{"formula": "triclinic C10H6O2", "sg": "P-1, no. 2", "case": "at 0.5 GPa", "xc": "HSE12", "calculated direct band gap [eV]": 4.066}
{"formula": "C2ClNO", "sg": "P-1", "case": "at 0.5 GPa", "xc": "HSE06+D3", "calculated direct band gap [eV]": 5.096}
{"formula": "orthorhombic BaSrRhH5", "sg": "Imm2, no. 44", "case": "+1.2% uniaxial strain along [100]", "xc": "EV93", "calculated direct band gap [eV]": 0.794}
{"formula": "orthorhombic MoF6", "case": "+1.5% uniaxial strain along [001], other dimensions held", "xc": "evGW0@r2SCAN", "calculated direct band gap [eV]": 8.233}